According to r2SCAN on r2SCAN+rVV10 geometries, an isolated slab with 8 metal-atom layers built from bulk ferroelectric Pca21 HfO₂ in the (011) orientation (polar axis ∥ c, 3 O_ads (peroxide)/37 Å² on each face) (remark: not checked against measurements; includes the effect of the field from its faces' net charge; rough, as the bare film leaves this phase) has an E_ads per O bound as peroxide (vs. bare film + O₂, negative if favorable) of 0.778 eV. At the r2SCAN on r2SCAN+rVV10 geometries level, an isolated slab with 8 metal-atom layers built from bulk P42/nmc ZrO₂ in the (100) orientation (indexed in a 3.6 × 3.6 × 5.2 Å basis, double-sided H₂O adsorption, 1 per side per 37 Å² cell) (remark: the same calculation in r2SCAN+rVV10 missed its lab check; it may have no barrier to the lower form; rough, as the bare film leaves this phase; only metastable) shows a ΔE_ads per H₂O vs. the bare slab (exothermic if negative) of -1.304 eV. According to LDA on r2SCAN+rVV10 geometries, an isolated slab with 12 metal-atom layers built from bulk ferroelectric Pca21 Hf₀.₅Zr₀.₅O₂ in the (001) orientation (polarization along c, alternating Hf and Zr planes, 1×2 supercell, 1 O²⁻ moved from the negative to the positive surface per 53 Å² cell) (remark: not checked against measurements; rough, as the bare film leaves this phase) has an energy change relative to the bare film per pair of surface charges added (negative = favorable) of 0.404 eV. According to PBEsol on r2SCAN+rVV10 geometries, an isolated GaN(0001) slab of 2 cation planes built from the P6_3mc wurtzite phase (2×2 slab model with a 35 Å² cross section, F⁻/H⁺ added to the positive/negative side, 3 per side) (remark: not checked against measurements; rough, as the bare film leaves this phase) has a HF adsorption energy per pair of charges placed on the faces, relative to the clean slab (negative if exothermic) of -1.662 eV.